DFT results

Compound & Space group & System & Functional & Remark & Result \\
\hline
monoclinic HfO$_{2}$ & P2$_{1}$/c & $\mathrm{Sn_{Hf}}$-$\mathrm{O_{i}}$ complex, charge +1, C1 symmetry, local vibrational mode: the only one, mainly a stretch of O-O & RPBE at r²SCAN's lattice & its lab check passed, but had no case like this & harmonic wavenumber 877 cm-1 \\
hydroxylated α-Al$_{2}$O$_{3}$(0001) slab bearing 15.3 bridging OH per square nanometer of surface & - & band of the Al-O stretch of OH bonded to two Al and Hf (mixed with the motion of the slab's own bonds; bend of OH bonded to two Al; the lower in wavenumber of 2 such; one mode per cell) at the reacting site after the step O-H* + O-HfCl3* → (O)2HfCl2* + HCl (earlier: HfCl4 binds at O-H and loses Cl as HCl), A$_{cell}$ = 1.4 nm² & rev-vdW-DF2 & such values missed their lab check in r2SCAN+rVV10; the product may have lower forms; less sure, as it couples to atoms that were held & harmonic wavenumber 595 cm-1 \\
4H-SiC & P6$_{3}$mc & $\mathrm{As_{Si}}$-$\mathrm{H_{i}}$ complex, 4H polytype, charge 0, Cs symmetry, local vibrational mode: the 2nd highest of 3 & PBEsol at r²SCAN's lattice & - & harmonic wavenumber 1425 cm-1 \\
AlN(10$\bar{1}$0) with 1 ML NH$_{2}$ atop surface Al and 1 ML H atop surface N (one per site) & - & band of the N-H stretch of weakly hydrogen-bonded NH bonded to three Al (6 modes per cell), A$_{cell}$ = 0.9 nm² & rev-vdW-DF2 & - & harmonic wavenumber (intensity-weighted mean) 3178 cm-1 \\